Compound & Space group & System & Method & Remark & Result \\
\hline
CsRbCd$_{2}$P$_{2}$ & P-3m1, trigonal & antimony replacing phosphorus, 1 out of 8 & r2SCAN & - & lattice parameter along the a axis 4.479 Å; c-axis lattice parameter 11.19 Å; average bond length at the dopant site (3 nearest neighbors) 2.752 Å; ΔV$_{atom}$/V$_{atom}$ 3.086 % \\
Cu$_{8}$Si & I4/mmm, tetragonal & (100) face, 11.3 Å thin film & HSE12 & doubtful: it includes the strain energy of another functional's geometry & specific surface energy 1.46 J/m^2 \\
InGa$_{6}$AlP$_{8}$ & P1, triclinic & neutral gallium monovacancy (site 4 of 6), 32-atom simulation cell, with respect to the elemental phases & LDA & doubtful: it includes the strain energy of another functional's geometry & formation energy E$_{f}$ 2.95 eV \\
SrTeO$_{4}$ (strontium tellurate) & P2/c, monoclinic & (010) face, 6.0 Å thin film & HISS & - & electron affinity χ 2.44 eV \\
ordered Cd$_{0.5}$Zn$_{0.5}$S & Cm, monoclinic & (010) face, 9.8 Å thin film & r2SCAN & - & specific surface energy 0.48 J/m^2 \\
La$_{6}$Mn$_{2}$InGaS$_{14}$ & P3, trigonal & - & PBEsol & not the ground state & longitudinal sound speed in the polycrystalline material 4.352 km/s; polycrystalline shear wave velocity 2.347 km/s; θ$_{D}$^el 276.6 K \\
HfCu$_{2}$ & I4/mmm, tetragonal & (110) face, 9.2 Å thin film & v2-sregTM & - & computed bandgap 0.00 eV \\
Cu$_{2}$C$_{3}$S$_{3}$ & P-1, triclinic & platinum replacing copper (site 3 of 3), 1 out of 8 & PBEsol & - & lattice parameter along the a axis 3.796 Å; lattice parameter b 8.346 Å; c-axis lattice parameter 8.338 Å; ΔV$_{atom}$/V$_{atom}$ 1.091 % \\
LaGaSe2 & Pm & - & r2SCAN & - & computed maximum gap around the Fermi energy 0.785 eV; computed HOMO-LUMO energy gap ΔE$_{HL}$ 0.785 eV \\
MgPb$_{2}$SSe$_{2}$ & P3m1, trigonal & - & LDA & - & computed bandgap 0.29 eV \\
MgLa$_{2}$SiO$_{6}$ & I4/m, tetragonal & lithium replacing magnesium, 1 out of 4 & HSE06 & doubtful & total spin moment m$_{s}$ of the cell 0.253 μB; largest local magnetic moment (spin contribution) 0.018 μB \\
Fe$_{3}$Co$_{4}$ & - & (001)-oriented film, ≈10-Å-thick layer, film plane {100} in the underlying cubic frame, outermost Co exchanged for Ni & PBEsol & - & average nearest-neighbor distance 2.387 Å; geometric thickness (center to center of the outermost atoms) 8.238 Å; shortest interatomic distance between a substituted site and the remainder of the film 2.362 Å \\
Mg$_{2}$Ir$_{2}$Al & Immm, orthorhombic & (100) face, 5.8 Å thin film & PBEsol & - & WF 4.62 eV \\
BiSF & Pnma, orthorhombic & - & r2SCAN+D3(BJ) & - & lattice parameter along the a axis 6.699 Å; lattice parameter b 3.913 Å; c-axis lattice parameter 8.564 Å \\
In$_{2}$SiS$_{2}$Se & P-1, triclinic & atomically thin sheet, 2-layer slab & HISS & - & computed direct band gap 2.288 eV; directional harmonic mean hole mass ⟨1/m$_{h}$*⟩⁻¹ 0.807 m_0 \\
orthorhombic LaInO3 & Pnma & Rh substituting for In, 1 in 8 & optB88-vdW & doubtful: it includes the strain energy of another functional's geometry & energy of substitution 1.95 eV \\